{"formula": "diamond cubic Si", "sg": "Fd-3m", "case": "vacancy of Si next to interstitial Li, charge +1, spin 1, about Cs symmetry, nucleus: Si with 4 Si at 2.36 to 2.38 Å, 6.86 Å from the atom with the most spin", "xc": "DFT-HSE06", "remark": "the isotropic part lacks core polarization", "smallest-magnitude principal value of the ²⁹Si hyperfine tensor [MHz]": -7.38, "²⁹Si hyperfine parameter A_2 (principal values ordered by magnitude) [MHz]": -7.84, "largest-magnitude principal component of A(²⁹Si) [MHz]": -15.2}